Crystal & Symmetry & Functional & Formation energy per atom [eV/atom] \\
\hline
Hf2TaV3N6 & R32 & PBEsol & -1.3 \\
Au$_{4}$SiP & R$\bar{3}$m & optB88-vdW & 0.2 \\
Hf$_{2}$NbInC & P4/mmm & PBEsol & -0.4 \\
CaLaPt$_{4}$ & F$\bar{4}$3m & r2SCAN+SOC & -1.1 \\